DFT results

Within r²SCAN+SOC, Nb substituting for Hf in HfTi3Al2 (P-3m1) (1 in 6) is found to have a density of states within about 0.4 eV of the Fermi level of 0.903 states/eV per atom.
Within PET-OMat-S (machine-learned potential), TiNb2Mn3 (P4/mmm) is found to have a volume of 14.1 Å³ per atom.
The (111) surface of VCr (Fd-3m) (16.6 Å film) was studied in r²SCAN+rVV10, where its density of states within about 0.2 eV of the Fermi level equals 0.871 states/eV per atom.
Within DFT-PBEsol, the (100) surface of CrB-type NbB (Cmcm) (4.9 Å film) is found to have a work function of 3.95 eV. As measured, NbB (Cmcm) has a work function of 3.61 eV (298 K).
Within vdW-DF2, a neutral tantalum antisite on the indium site in Mn2InTaO6 (R3) (simulation box of 40 atoms) (remark: doubtful: the moment doesn't fit the electron count, so bands are partly filled on this k-mesh) is found to have a net spin moment of the cell of 1.552 μB and a largest spin moment on one atom of 4.458 μB.
Within DFT-PBEsol, the (110) surface of RhPtGe (F-43m) (10.1 Å film) is found to have a work function of 4.94 eV.
Within DFT (r2SCAN), a platinum-on-rhodium substitution (next to 12 Rh) in RuRh (P-3m1) (25% Pt-doped) is found to have a density of states within about 0.4 eV of the Fermi level of 1.173 states/eV per atom.
Within hybrid DFT (HSE06), NaPrTiO4 (P4/nmm) is found to have a density of states within about 0.4 eV of the Fermi level of 0.296 states/eV per atom, a spin polarisation near the Fermi level of 99.97 % and a largest spin moment on one atom of 1.860 μB.
NiZnAl4 (I4_1/amd) was studied in DFT (r2SCAN), where its theoretical band gap equals 0.00 eV.
The (110) facet of Pt7Sn3 (C2/m) (7.6 Å thick layer) was studied in DFT-PBEsol, where its theoretical band gap equals 0.00 eV.
Within DFT-PBEsol, a two-dimensional crystal of ZrS2I2 is found to have a theoretical widest gap near the Fermi level of 1.459 eV and a theoretical gap between filled and empty levels of 1.459 eV.
The (100) facet of Rb4IrO4 (I4/m) (12.2 Å thick layer) was studied in HLE16 (remark: not the ground state), where its largest spin moment on one atom equals 1.602 μB.
Within DFT-PBEsol, the (100) surface of Gd2BiO2 (I4/mmm) (7.7 Å film) is found to have a magnetic moment of 2.82 μB per atom.
Within DFT-PBEsol, In substituting for V in WVS2Te2 (P-6m2) (1 in 4) is found to have a density of states within about 0.4 eV of the Fermi level of 0.577 states/eV per atom, a spin polarisation near the Fermi level of 16.40 %, a net spin moment of the cell of 3.218 μB and a largest spin moment on one atom of 1.123 μB.
Within DFT-PBEsol, a neutral missing carbon atom (site 2 of 3) in Ta5NbC6 (P-3m1) (simulation box of 48 atoms) is found to have a density of states within about 0.4 eV of the Fermi level of 0.329 states/eV per atom.
Within BLYP, Nb2PtAl3 (R-3m) is found to have a density of states within about 0.4 eV of the Fermi level of 0.528 states/eV per atom.